Crystal	Space group	System	Theory	Result
PbRuTeO6	#149	Pb_i^0 defect, 27 atoms/cell	HSE06	calculated widest gap near the Fermi level 1.077 eV; calculated gap between filled and empty levels 1.077 eV; net spin moment of the cell 4 μB; largest spin moment on one atom 1.478 μB
BaSrZnAl	R3m	(11-20) surface, 8.9 Å film	MACE-MPA-0 (machine-learned potential)	surface energy 0.49 J/m²
CaNiSi3	I4mm	neutral Ni vacancy, 25-atom cell, from the pure elements	PBEsol	defect formation energy 2.56 eV
K2Cu3Se4O12	#2	-	HISS	calculated gap between filled and empty levels 4.230 eV; largest spin moment on one atom 0.816 μB